First-principles data

We ran GGA-PBEsol on orthorhombic Sc1 Sr1 Zn4 [#47] and found that its compression modulus is 54 GPa.
When monoclinic At1 Ca1 H1 O1 [#12] is calculated with PET-MAD-S 1.6 (machine-learned potential), the compression modulus is 24 GPa.
We ran HSE06 hybrid DFT on SrSnS2 [P4/mmm] and found that its compression modulus is 55 GPa.
When HfGaAl [P4/nmm] is calculated with MACE-MPA-0 (machine-learned potential), the compression modulus is 110 GPa.